DFT results

Formula, Space group, Case, Method, Remark, Result
CuAuSn, "I4/mmm, No. 139", r2SCAN structure, r2SCAN + spin-orbit coupling + Boltzmann transport with a constant relaxation time, the same calculation in r2SCAN missed its lab check on Hall coefficients for a constant mean free path, ordinary weak-field Hall coefficient at 295 K (negative if electron-like) (field along a) -0.976 ×10⁻¹⁰ m³/C; ordinary weak-field Hall coefficient at 295 K (negative if electron-like) (field along c) -0.517 ×10⁻¹⁰ m³/C; ordinary weak-field Hall coefficient at 295 K (negative if electron-like) (averaged over directions) -0.823 ×10⁻¹⁰ m³/C
monoclinic cobalt diantimonide, -, "r2SCAN structure, axes b < a < c", r2SCAN + spin-orbit coupling + Boltzmann transport with a constant relaxation time, "the same calculation in r2SCAN missed its lab check on Hall coefficients for a constant mean free path; its Fermi surface is small, so slight doping could change this greatly; a component's sign depends on the scattering that is assumed", ordinary weak-field Hall coefficient at 295 K (negative if electron-like) (averaged over directions) 173 ×10⁻¹⁰ m³/C
BaCuAs, P63/mmc, r2SCAN structure, LAK + Boltzmann transport with a constant relaxation time, "the same calculation in r2SCAN missed its lab check on Hall coefficients for a constant mean free path; without dispersion, so weakly bound layers or chains may lie too far apart; its Fermi surface is small, so slight doping could change this greatly; it has a gap, or nearly one, in some functional, so may be no metal; the mean Hall coefficient's sign depends on the scattering that is assumed; so anisotropic that a polycrystal's value can lie far from the mean", ordinary weak-field Hall coefficient at 295 K (negative if electron-like) (field along a) -2.10 ×10⁻¹⁰ m³/C; ordinary weak-field Hall coefficient at 295 K (negative if electron-like) (field along c) 759 ×10⁻¹⁰ m³/C; ordinary weak-field Hall coefficient at 295 K (negative if electron-like) (averaged over directions) 252 ×10⁻¹⁰ m³/C
heazlewoodite (trinickel disulfide), -, r2SCAN structure, LAK + Boltzmann transport with a constant mean free path, the same calculation in r2SCAN missed its lab check, ordinary weak-field Hall coefficient at 295 K (negative if electron-like) (field along a) -0.863 ×10⁻¹⁰ m³/C; ordinary weak-field Hall coefficient at 295 K (negative if electron-like) (field along c) -1.42 ×10⁻¹⁰ m³/C; ordinary weak-field Hall coefficient at 295 K (negative if electron-like) (averaged over directions) -1.05 ×10⁻¹⁰ m³/C
Zr5Ir3, "P6_3/mcm, No. 193", r2SCAN structure, HSE06 + Boltzmann transport with a constant relaxation time, the same calculation in r2SCAN missed its lab check on Hall coefficients for a constant mean free path; so anisotropic that a polycrystal's value can lie far from the mean, ordinary weak-field Hall coefficient at 295 K (negative if electron-like) (field along a) 0.660 ×10⁻¹⁰ m³/C; ordinary weak-field Hall coefficient at 295 K (negative if electron-like) (field along c) -28.0 ×10⁻¹⁰ m³/C; ordinary weak-field Hall coefficient at 295 K (negative if electron-like) (averaged over directions) -8.88 ×10⁻¹⁰ m³/C
alpha-zirconium diantimonide, -, "r2SCAN structure, axes c < a < b", PBEsol + Boltzmann transport with a constant mean free path, the same calculation in r2SCAN missed its lab check; the mean Hall coefficient's sign depends on the scattering that is assumed; so anisotropic that a polycrystal's value can lie far from the mean, ordinary weak-field Hall coefficient at 295 K (negative if electron-like) (field along a) 20.9 ×10⁻¹⁰ m³/C; ordinary weak-field Hall coefficient at 295 K (negative if electron-like) (field along b) 14.0 ×10⁻¹⁰ m³/C; ordinary weak-field Hall coefficient at 295 K (negative if electron-like) (field along c) -41.9 ×10⁻¹⁰ m³/C; ordinary weak-field Hall coefficient at 295 K (negative if electron-like) (averaged over directions) -2.33 ×10⁻¹⁰ m³/C
YAuSn, "P6_3mc, No. 186", r2SCAN structure, r2SCAN + Boltzmann transport with a constant mean free path, "this method missed its lab check; the mean Hall coefficient's sign depends on the scattering that is assumed; the bands' parts of the mean Hall coefficient nearly cancel, so unequal scattering could change even its sign", ordinary weak-field Hall coefficient at 295 K (negative if electron-like) (field along a) -66.9 ×10⁻¹⁰ m³/C; ordinary weak-field Hall coefficient at 295 K (negative if electron-like) (field along c) 36.2 ×10⁻¹⁰ m³/C; ordinary weak-field Hall coefficient at 295 K (negative if electron-like) (averaged over directions) -32.6 ×10⁻¹⁰ m³/C
cubic zirconium carbide, -, r2SCAN structure, r2SCAN + Boltzmann transport with a constant mean free path, this method missed its lab check; the mean Hall coefficient's sign depends on the scattering that is assumed, ordinary weak-field Hall coefficient at 295 K (negative if electron-like) -6.96 ×10⁻¹⁰ m³/C
Lu5Tl3, "P6_3/mcm, No. 193", r2SCAN structure, HSE06 + Boltzmann transport with a constant relaxation time, the same calculation in r2SCAN missed its lab check on Hall coefficients for a constant mean free path; the mean Hall coefficient's sign depends on the scattering that is assumed, ordinary weak-field Hall coefficient at 295 K (negative if electron-like) (field along a) -10.2 ×10⁻¹⁰ m³/C; ordinary weak-field Hall coefficient at 295 K (negative if electron-like) (field along c) -1.58 ×10⁻¹⁰ m³/C; ordinary weak-field Hall coefficient at 295 K (negative if electron-like) (averaged over directions) -7.36 ×10⁻¹⁰ m³/C
B20 PdAl, -, r2SCAN structure, r2SCAN + spin-orbit coupling + Boltzmann transport with a constant mean free path, the same calculation in r2SCAN missed its lab check, ordinary weak-field Hall coefficient at 295 K (negative if electron-like) 7.18 ×10⁻¹⁰ m³/C
niobium tin carbide MAX phase, "P6_3/mmc, No. 194", r2SCAN structure, HSE06 + Boltzmann transport with a constant mean free path, the same calculation in r2SCAN missed its lab check; a component's sign depends on the scattering that is assumed, ordinary weak-field Hall coefficient at 295 K (negative if electron-like) (field along a) -3.77 ×10⁻¹⁰ m³/C; ordinary weak-field Hall coefficient at 295 K (negative if electron-like) (field along c) 0.895 ×10⁻¹⁰ m³/C; ordinary weak-field Hall coefficient at 295 K (negative if electron-like) (averaged over directions) -2.21 ×10⁻¹⁰ m³/C
Sc6Pb5, "Ibam, No. 72", "r2SCAN structure, axes c < a < b", HSE06 + Boltzmann transport with a constant relaxation time, the same calculation in r2SCAN missed its lab check on Hall coefficients for a constant mean free path; a component's sign depends on the scattering that is assumed, ordinary weak-field Hall coefficient at 295 K (negative if electron-like) (field along a) 16.7 ×10⁻¹⁰ m³/C; ordinary weak-field Hall coefficient at 295 K (negative if electron-like) (field along b) 16.1 ×10⁻¹⁰ m³/C; ordinary weak-field Hall coefficient at 295 K (negative if electron-like) (field along c) -0.941 ×10⁻¹⁰ m³/C; ordinary weak-field Hall coefficient at 295 K (negative if electron-like) (averaged over directions) 10.6 ×10⁻¹⁰ m³/C
OsO2, Pa-3, r2SCAN structure, r2SCAN + Boltzmann transport with a constant relaxation time, this method missed its lab check on Hall coefficients for a constant mean free path, ordinary weak-field Hall coefficient at 295 K (negative if electron-like) 2.26 ×10⁻¹⁰ m³/C
YPdZn, Pnma, "r2SCAN structure, axes b < a < c", r2SCAN + spin-orbit coupling + Boltzmann transport with a constant mean free path, the same calculation in r2SCAN missed its lab check; so anisotropic that a polycrystal's value can lie far from the mean, ordinary weak-field Hall coefficient at 295 K (negative if electron-like) (field along a) 2.12 ×10⁻¹⁰ m³/C; ordinary weak-field Hall coefficient at 295 K (negative if electron-like) (field along b) 1.96 ×10⁻¹⁰ m³/C; ordinary weak-field Hall coefficient at 295 K (negative if electron-like) (field along c) 2.56 ×10⁻¹⁰ m³/C; ordinary weak-field Hall coefficient at 295 K (negative if electron-like) (averaged over directions) 2.21 ×10⁻¹⁰ m³/C
Ba5Ga5Pb, P-6m2, r2SCAN structure, LAK + Boltzmann transport with a constant relaxation time, the same calculation in r2SCAN missed its lab check on Hall coefficients for a constant mean free path; may not be converged, ordinary weak-field Hall coefficient at 295 K (negative if electron-like) (field along a) 8.15 ×10⁻¹⁰ m³/C; ordinary weak-field Hall coefficient at 295 K (negative if electron-like) (field along c) -8.72 ×10⁻¹⁰ m³/C; ordinary weak-field Hall coefficient at 295 K (negative if electron-like) (averaged over directions) 2.53 ×10⁻¹⁰ m³/C
BaNi2Si2, "Cmcm, No. 63", "r2SCAN structure, axes b < a < c", r2SCAN + Boltzmann transport with a constant relaxation time, this method missed its lab check on Hall coefficients for a constant mean free path; the mean Hall coefficient's sign depends on the scattering that is assumed, ordinary weak-field Hall coefficient at 295 K (negative if electron-like) (field along a) 0.577 ×10⁻¹⁰ m³/C; ordinary weak-field Hall coefficient at 295 K (negative if electron-like) (field along b) 6.74 ×10⁻¹⁰ m³/C; ordinary weak-field Hall coefficient at 295 K (negative if electron-like) (field along c) -4.34 ×10⁻¹⁰ m³/C; ordinary weak-field Hall coefficient at 295 K (negative if electron-like) (averaged over directions) 0.990 ×10⁻¹⁰ m³/C